CdGeN2 (cadmium germanium nitride) (space group I-42d, tetragonal), (110) facet, 5.2 Å film | PBEsol+D3(BJ) | E_vac − E_VBM: 5.50 eV
AgZnVO4 (space group I-4), (100) surface, 5.1 Å film | hybrid DFT (HSE06) | E_vac − E_VBM: 7.85 eV
Si2GeSn (space group Ama2, orthorhombic), (100) facet, 6.0 Å film, hydrogen-capped | sX-LDA | E_vac − E_VBM: 5.08 eV
HgZn3SSe3 (space group Cm, monoclinic), (010) facet, 8.0 Å film | DFT-PBEsol | E_vac − E_VBM: 5.66 eV